{"formula": "Rb3Tl3PuBr8", "sg": "No. 166", "xc": "r²SCAN+U", "VBM offset between the two spin channels [eV]": 3.69, "opposite-spin conduction band edge above the CBM [eV]": 0.01}
{"formula": "Ce3CmV4O16", "sg": "C222", "xc": "r²SCAN+U", "VBM offset between the two spin channels [eV]": 3.04, "opposite-spin conduction band edge above the CBM [eV]": 0.18}
{"formula": "Rb2NaVBr6", "sg": "Fm-3m", "xc": "r²SCAN+U+rVV10", "VBM offset between the two spin channels [eV]": 0.18, "opposite-spin conduction band edge above the CBM [eV]": 1.22}
{"formula": "NpP2BrO8", "sg": "No. 2", "xc": "r2SCAN", "VBM offset between the two spin channels [eV]": 0.07, "opposite-spin conduction band edge above the CBM [eV]": 0.72}
{"formula": "NaYbCu2F8", "sg": "No. 97", "xc": "r²SCAN+U", "VBM offset between the two spin channels [eV]": 0.76, "opposite-spin conduction band edge above the CBM [eV]": 1.61}
{"formula": "K2Tl2CrCl6", "sg": "C2/m", "xc": "r²SCAN+U+rVV10", "VBM offset between the two spin channels [eV]": 1.64, "opposite-spin conduction band edge above the CBM [eV]": 0.89}
{"formula": "MnOsSb2O6", "sg": "No. 14", "xc": "r²SCAN+U", "VBM offset between the two spin channels [eV]": 0.41, "opposite-spin conduction band edge above the CBM [eV]": 1.39}
{"formula": "K3Ti8O17", "sg": "No. 8", "xc": "r²SCAN+U", "VBM offset between the two spin channels [eV]": 3.01, "opposite-spin conduction band edge above the CBM [eV]": 0.02}
{"formula": "Tl2UI4Br2", "sg": "No. 12", "xc": "r²SCAN+U", "VBM offset between the two spin channels [eV]": 0.25, "opposite-spin conduction band edge above the CBM [eV]": 1.05}
{"formula": "Tl2InNpBr8", "sg": "P2/m", "xc": "r²SCAN+U", "VBM offset between the two spin channels [eV]": 0.67, "opposite-spin conduction band edge above the CBM [eV]": 0.08}
{"formula": "Ag2(HF)2(HF2)F2", "sg": "No. 15", "xc": "r2SCAN", "VBM offset between the two spin channels [eV]": 0.30, "opposite-spin conduction band edge above the CBM [eV]": 3.15}
{"formula": "LiMgCrF6", "sg": "P-31c", "xc": "r²SCAN+U", "VBM offset between the two spin channels [eV]": 2.03, "opposite-spin conduction band edge above the CBM [eV]": 0.79}